DFT results

Calculations on HfSiTe (space group P4/ncc) with r²SCAN+D4 yield a ρ of 7.77 g/cm³, an energy relative to competing phases of 16 meV atom⁻¹ and a Fermi-level density of states of 0.22 per eV per atom. When HfSiTe (P4/nmm) is measured, the density is 8.47 g/cm³ (calculated from lattice parameters).
With r2SCAN meta-GGA, we obtain for Eu4ZrN4 (space group C2/c) a rigidity modulus of 60 GPa and a Young's modulus E of 146 GPa.
With r2SCAN meta-GGA, we obtain for Ba4HO (space group Imma) a ρ of 4.31 g/cm³, an energy relative to competing phases of 154 meV atom⁻¹, an atomisation energy per atom of 3.16 eV per atom and a Fermi-level density of states of 0.56 per eV per atom.
Calculations on Hf2CuAu2 (space group I4/mmm) with r2SCAN meta-GGA yield a bulk modulus B0 of 155 GPa.
Calculations on the (10-12) surface of Ba6BiAl(BO3)6 (space group P-3m1) with band alignment in G0W0 (on r²SCAN's bands) (remark: the crystal distorts in a learned potential) yield a G0W0 ionization potential of the most stable surface of 6.01 eV and a one-shot GW electron affinity at the most stable facet of 0.85 eV.
Calculations on Al2YCsSb2Te2 (space group P-3m1) with r²SCAN+rVV10 yield a calculated bandgap of 0.92 eV.
Calculations on Sn4TiBe5Cu4Li6S20 (space group I-4) with HSE06 hybrid DFT yield a ρ of 3.30 g/cm³.
With r2SCAN meta-GGA, we obtain for CsNaLiAlO3 (space group Cc) an E_f of -2.27 eV per atom.
Calculations on BaLiSb (space group P6_3/mmc) with r²SCAN+rVV10 yield a ρ of 4.65 g/cm³, an energy relative to competing phases of -70 meV atom⁻¹ and an atomisation energy per atom of 3.35 eV per atom.
With r²SCAN+rVV10, we obtain for CoGeSe (space group P2_1/c) a mean atomic volume of 15.6 Å³/atom.
With r²SCAN+rVV10, we obtain for the (11-22) facet of BiSe2 (space group P-3m1) an E_surf of 0.21 J m⁻².
Calculations on La3CBi (space group Pm-3m) with r²SCAN+rVV10 yield a ρ of 7.54 g/cm³, an energy relative to competing phases of 18 meV atom⁻¹, an atomisation energy per atom of 5.24 eV per atom and a Fermi-level density of states of 0.73 per eV per atom.
Calculations on P15S2 (space group P-1) with r²SCAN+rVV10 yield an E_exf of 23.4 meV Å⁻².
Calculations on CuSr6Ba23O30 (space group P1) with r2SCAN meta-GGA yield a rigidity modulus of 34 GPa and a Young's modulus E of 89 GPa.
Calculations on arsenic substituting for selenium in SnGe3Se8O24 (space group P-1) with r²SCAN+rVV10, against HSE06's band edges yield a trap depth of the deepest defect level, relative to the nearest band edge of 2.78 eV and an acceptor level above the VBM of 2.78 eV.
Calculations on rock-salt BaS (space group Fm-3m) with HSE06 hybrid DFT yield a calculated bandgap of 3.12 eV. Experimentally, it has a band gap of 3.8 eV (rock salt).